Simulation summary

r2SCAN+rVV10 gives the (1 0 0) surface of Al2 Mg1 Te4 in No. 82 an E_vac − E_VBM of 5.65 eV. r2SCAN+U+rVV10 gives Co7 K4 O14 in No. 146 a formation enthalpy of -1.35 eV atom⁻¹. RPBE gives In3 Ir2 in No. 164 (remark: on (01−11)) a potential of zero charge (RPBE) of -0.60 V and a Cdl (RPBE) of 17.7 μF/cm². HSE06 gives As4 Ba11 Se5 in No. 5 a calculated electronic band gap of 1.81 eV. r2SCAN+rVV10 gives Cs2 S2 in No. 55 a magnetic moment per atom of 0.00 μ_B/atom. r2SCAN gives a He_i center in C1 Lu2 Mg1 Si1 in No. 63 (remark: in a cell of 20 atoms) a He–host binding energy for a single guest atom of -1.30 eV and an effective volume of one added helium atom of 4.2 Å³. r2SCAN predicts that C1 N4 Si2 in No. 84 has a formation enthalpy of -0.69 eV atom⁻¹. r2SCAN+D4 predicts that N2 Te1 Zr2 in No. 11 has a calculated smallest direct gap of 1.40 eV and a calculated energy gap including spin-orbit interaction of 1.05 eV. r2SCAN predicts that Ti8C2N3 in C2/m has a K0 of 192 GPa. G₀W₀@r2SCAN gives Bi2 O5 S1 in No. 1 a calculated fundamental band gap from G₀W₀ of 3.64 eV. r2SCAN gives YAlO3 in P63cm a crystallographic density Dx of 4.67 g/cm3, an energy above the convex hull of competing phases of 99 meV atom⁻¹ and a cohesive energy of 6.78 eV atom⁻¹. Experiment gives YAlO3 (perovskite, Pnma) a density of 5.35 g/cm³ (from unit-cell volume). r2SCAN+rVV10 predicts that the (1 0 2) surface of Sb1 Te5 in No. 10 has a surface energy per unit area of 0.38 J m-2. RPBE predicts that the (0 1 0) surface of La2 Si3 in No. 63 has a DFT-RPBE adsorption energy Ead of molecularly adsorbed N2 of -0.39 eV. r2SCAN+rVV10 predicts that the (1 0 0) surface of Se4 Sn1 Sr2 in No. 40 has a surface energy per unit area of 0.52 J m-2. r2SCAN predicts that I2 Mg3 Te2 in No. 166 has a volume of 30.5 Å³ per atom. HSE06 predicts that Mg2TlSn2As5 in P1 has a calculated smallest direct gap of 0.67 eV.